With LDA, we obtain for anatase-phase TiO2 in which tin replaces 1 of the titanium atoms in 8 formula units ((101) film at +2% biaxial strain, space group Cm, the ideal anatase cell's axes, single domain at 0 K and fixed strain) (remark: the same calculation in r2SCAN+rVV10 missed its lab check) an average static dielectric constant of 52.5, an out-of-plane static dielectric constant of 38.2, a static dielectric constant along a of 42.6, a static dielectric tensor component εbb of 91.0 and a static dielectric constant along c of 23.9. With HSE06 on r2SCAN geometries, we obtain for an O vacancy holding one H (charge 0; as H on metal; the missing O was bonded to 1 In and 2 Ga; nearest metals Ga at 1.9 Å, In at 2.1 Å, Ga at 2.1 Å, Ga at 3.1 Å and Ga at 3.6 Å) in a-InGaO (In:Ga = 1:5) (remark: not checked against measurements; a learned potential made the glass; this form is never the stable one in HSE06) an overall ESR hyperfine broadening from In, Ga and H nuclei (standard deviation σ) of 197.9 mT, a root-mean-square width of the entire electron spin resonance spectrum arising from indium, gallium and hydrogen hyperfine interactions (neglecting the nucleus that broadens it most) of 91.4 mT and a spin participation number divided by the number of atoms in the cell (N ≈ 180) of 0.037. With B2GP-PLYP-D3(BJ)//ωB97X-D3(BJ), we obtain for the gas-phase dissociation GeCl2(NCMe) → GeCl(NCMe) + Cl (NCMe: acetonitrile) (remark: not checked against measurements) a BDE at 0 K of 4.01 eV. With HSE06 on r2SCAN geometries, we obtain for an In atom (bonded to 5 O; 3.90 Å from the defect) at an O vacancy holding two H (charge +2; as one H on metal and a hydroxyl; the missing O was bonded to 4 In; nearest metals In at 2.0 Å, In at 2.3 Å, In at 2.4 Å, In at 3.0 Å and In at 3.7 Å) in amorphous In2O3 (a-In2O3) (remark: such values missed their lab check, which had only other elements; a learned potential made the glass; the sign means little, as η is near 1) a C_Q(¹¹⁵In) of -138 MHz. With CCSD(T)//PBE0-D3(BJ), we obtain for the gas-phase reaction Co(SiH3)(CO)4 → Co(CO)4 + SiH3 (remark: not checked against measurements; a large T1 diagnostic) a bond dissociation enthalpy, ΔH_298 of 250.9 kJ/mol. Calculations on an isolated neutral C–Kr atom pair (lowest electronic state found, relative to the separated-atom limit) with scalar-relativistic PBE0 (remark: not checked against measurements) yield an interaction energy at a separation of 0.125 Å of 10185.6 eV, an interaction energy at a separation of 0.15 Å of 7340.4 eV, an interaction energy at a separation of 0.2 Å of 4223.7 eV, an interaction energy at a separation of 0.25 Å of 2711.0 eV, an interaction energy at a separation of 0.3 Å of 1859.1 eV and an interaction energy at a separation of 0.35 Å of 1288.1 eV. With r2SCAN+rVV10, we obtain for P42/nmc tetragonal Hf0.5Zr0.5O2, Sr on 3.12% of cation sites, compensating O vacancies on 1.56% of O sites (stress-free, Zr16Hf15SrO63 SQS supercell, one configuration) (remark: the tetragonal cell is distorted, and is tetragonal only on average; the atoms moved further after the cell was relaxed, which leaves some stress) a volume per cation site of 33.56 Å³. With r2SCAN, we obtain for a Zn atom (bonded to 4 O; 3.87 Å from the defect) at an O vacancy holding one H (charge -1; as H on metal; the missing O was bonded to 2 In and 1 Ga; nearest metals Ga at 1.8 Å, In at 2.2 Å, Zn at 2.7 Å, Ga at 3.0 Å and In at 3.2 Å) in amorphous InGaZnO4 of low density (4.75 g/cm³) (remark: such values missed their lab check; a learned potential made the glass; it may ionize in a larger cell; metals trap two of the electrons, and in HSE06 such forms are almost never as stable as charge +1) a ⁶⁷Zn quadrupole coupling constant (C_Q) of 16.4 MHz and an EFG asymmetry parameter η of 0.57. Calculations on the reaction 1/2 Cl2(g) → Cl(surface) on slab of Mo(110) with preadsorbed O (0.50 ML, 2×1 pattern, threefold hollow positions) and 10.7 Cl atoms subsequently adsorbed per nm² (surface unit cell of 1.12 nm²) with RPBE//r2SCAN+rVV10 (remark: r2SCAN+rVV10 missed its lab check; a rebuilt layer, which a real surface needn't reach) yield an average ΔE of reaction over the coverage range from zero to the present coverage of -1.18 eV and a ΔEr averaged over the coverage interval starting at 7.2 nm⁻² and ending at this coverage of -1.00 eV. With PBE0-D3(BJ)//ωB97X-D3(BJ), we obtain for the gas-phase dissociative electron attachment e⁻ + PO(OMe)2 → PO(OMe)⁻ + OCH3 (remark: not checked against measurements) a 0 K thermochemical threshold energy of 1.50 eV. With r2SCAN ΔSCF on HSE06 geometries, we obtain for an O atom (bonded to 3 Al at 1.84 to 1.90 Å; 3.0 Å from the defect's centre; 5.3 Å into the amorphous Al2O3 from the interface at the Ga face (0001) of Al0.25Ga0.75N) at an O vacancy (charge 0; 4.8 Å into the amorphous Al2O3 from the interface at the Ga face (0001) of Al0.25Ga0.75N) in a stack of Al2O3/Al0.25Ga0.75N(0001) interface (remark: atoms' shifts narrowly missed their lab check; one small model of the interface; the glass has partly ordered; atoms move off their sites) a core-level shift (CLS) of O 1s from its mean binding energy inside the pristine (defect-free) amorphous Al2O3 of 0.03 eV. With RPBE ΔSCF on r2SCAN+rVV10 geometries, we obtain for an O atom (in CO; bonded to C) of reacted W(CO)6 (split into C5O5W (on Ru) and CO (on Ru)) on Ru(0001) with a quarter monolayer of atomic oxygen adsorbed at hcp hollows in a (2×2) arrangement (adsorption density 0.99 nm⁻²) (remark: its lab check passed, but had no case like this; other products may be lower) an O 1s core-level binding energy relative to EF (calibrated against one experimental peak) of 531.62 eV. With r2SCAN+rVV10, we obtain for initially bare InP(110), after adsorbing 0.7 HF per nm² (1.47 nm² cell) (remark: from a provisional projection) an ICOHP_avg,before of retained In–P back bonds for surface In that ends up bonded to 1 added F of -4.89 eV and a bond-averaged ICOHP for intact back bonds from surface In with 1 added F to neighboring P, after modification of -4.34 eV. Calculations on CHF3 adsorbed on 4H-SiC(0001), with one OH on each top Si atom (coverage 1.02 per nm², intact) with r2SCAN+rVV10 (remark: not checked against measurements; an idealized termination) yield an adsorbate binding energy Eb (more negative = stronger binding) of -0.26 eV. Calculations on the etch step (*O)SiCl3 + HCl(g) + H2O(g) → *OH + H2O(g) + SiCl4(g) (HCl breaking the last Si-O back bond, with H2O as the proton's relay; once the site has reacted with 2 HCl) on amorphous SiO2 with 4.1 OH per nm² (at the Si that starts bonded to O at 1.61, Cl at 2.01, Cl at 2.03 and Cl at 2.04 Å, whose 1.61 Å bond breaks, 1.45 nm² cell) with transition-state theory on rev-vdW-DF2//r2SCAN+rVV10 (remark: r2SCAN+rVV10 missed its lab check on barriers; a proton is already shared or passed in the adsorbed state; one patch of a glass that a learned potential made; one site of one small amorphous model; the products lie above the transition state; the surface is metastable, as it has a lower form) yield a log10 k (k in s⁻¹, reaction from the adsorbed state, 25 °C) of -9.8, a log10 k (k in s⁻¹, reaction from the adsorbed state, 250 °C) of -0.4 and a log10 k (k in s⁻¹, reaction from the adsorbed state, 600 °C) of 4.6. Calculations on the band of the antisymmetric Pt-O stretch of O bonded to three Pt (8 modes per cell) on Pt(111), with a quarter layer of O in fcc hollows (2×2) (1.1 nm² supercell) with r2SCAN+rVV10 (remark: not checked against measurements) yield an infrared intensity per cell for polarization perpendicular to the surface of 0.0 km/mol.